TASK run on MnGaGe [No. 129] finished: density of states within about 0.4 eV of the Fermi level = 0.373 states/eV per atom, spin polarisation near the Fermi level = -23.89 %, largest spin moment on one atom = 3.273 μB [experiment: ordered moment = 1.66 μB (Cu2Sb type, for Mn, M(I) site)]
r2SCAN+rVV10+SOC run on ZrNiCuAl [No. 216], Ga-for-Al substitution (Ga_Al), 1 of 8 replaced finished: density of states within about 0.4 eV of the Fermi level = 0.438 states/eV per atom
DFT (PBEsol) run on Ag4Cu (001) surface [No. 63], 6.0 Å thick layer finished: surface energy = 1.19 J/m²
HSE06 hybrid DFT run on HfZrAuAg [P4mm] finished: density of states within about 0.2 eV of the Fermi level = 0.421 states/eV per atom, mean Fermi velocity = 5.428 10⁵ m/s
HSE06 hybrid DFT run on Fr2NiCl6 [Fm-3m], neutral Cl vacancy, 36-atom cell, from the pure elements (remark: doubtful: it includes the strain energy of another functional's geometry) finished: formation energy = -0.35 eV
PET-MAD-S 1.6 (machine-learned potential) run on La4Te7 [Cmm2], neutral Te vacancy (6-fold site), 33-atom cell, La-rich finished: formation energy = -1.38 eV
r2SCAN meta-GGA run on RuCo2Ni2Al5 (010) surface [No. 38], 6.0 Å thick layer (remark: doubtful) finished: work function = 4.82 eV
DFT (PBEsol) run on Hf4C3O [No. 65], Si-for-C substitution (Si_C) (site 1 of 2), 1 of 12 replaced finished: density of states within about 0.4 eV of the Fermi level = 0.238 states/eV per atom
DFT (PBEsol) run on UAgCu4 [F-43m], In substituting for Ag, 25% In (remark: not the ground state) finished: lattice constant a = 7.073 Å, mean distance from the doped site to its 16 nearest neighbours = 2.986 Å, change in volume per atom = 1.690 %
PBEsol+DMFT run on Ba3Cu2Fe2O5Se2 [Fmmm], Zn substituting for Cu, 1 in 4 (remark: not the ground state) finished: largest lasting moment of a d shell in the paramagnet = 4.700 μB, largest instantaneous moment of a d shell = 4.728 μB
r2SCAN meta-GGA run on Yb2NbAsO8 [No. 119] finished: bulk modulus = 153 GPa
DFT-LDA run on RbCdIrCl6 [P312], (11-20) surface, 9.8 Å film finished: ionization potential = 6.26 eV
HSEsol run on Zr3Ta2C5 (100) surface [No. 12], 4.7 Å thick layer finished: work function = 4.85 eV
HISS run on manganese gallium oxide (MnGa2O4) [No. 82], neutral O monovacancy (V_O), supercell size: 35 atoms finished: calculated widest gap near the Fermi level = 3.705 eV, calculated gap between filled and empty levels = 3.705 eV, net spin moment of the cell = 25 μB, largest spin moment on one atom = 4.359 μB
DFT-LDA run on Np2Rh2In (100) surface [No. 127], 3.7 Å thick layer finished: density of states within about 0.2 eV of the Fermi level = 3.893 states/eV per atom, spin polarisation near the Fermi level = 85.20 %
r2SCAN+rVV10 run on Ti2FeCoSb2 [No. 115], neutral Co-on-Fe antisite (Co_Fe), 24-atom supercell, referenced to the pure elements finished: formation energy = -0.98 eV
DFT (PBEsol) run on Pd3AgS4 [No. 84], neutral Pd monovacancy (V_Pd) (site 2 of 2), 32-atom supercell, referenced to the pure elements finished: formation energy = 2.08 eV
HSE06 hybrid DFT run on Ba3MgGe2 (010) surface [No. 72], 7.7 Å thick layer (remark: doubtful: it includes the strain energy of another functional's geometry) finished: surface energy = 0.40 J/m²
DFT (PBEsol) run on Mn2FeIr [Fm-3m] finished: volume = 12.1 Å³ per atom
HSEsol run on CaIrCoSi2 (100) surface [No. 119], 5.9 Å thick layer finished: density of states within about 0.2 eV of the Fermi level = 0.502 states/eV per atom
PET-MAD-S 1.6 (machine-learned potential) run on La3RhAl3Ge2 [No. 157], neutral Al-on-La antisite (Al_La), 27-atom supercell, referenced to the pure elements finished: formation energy = 2.02 eV
HSE06 hybrid DFT run on PrCd2, (10-10) film, thickness: approx. 9 Å finished: density of states within about 0.2 eV of the Fermi level = 0.531 states/eV per atom, spin polarisation near the Fermi level = 8.96 %, largest spin moment on one atom = 2.390 μB
r2SCAN meta-GGA run on WMn2 [No. 227], Cr-for-Mn substitution (Cr_Mn), 1 of 16 replaced finished: substitution energy = 0.07 eV
r2SCAN meta-GGA run on Nb4InC2Se [P-6m2], N substituting for C, 12.5% N finished: density of states within about 0.4 eV of the Fermi level = 0.441 states/eV per atom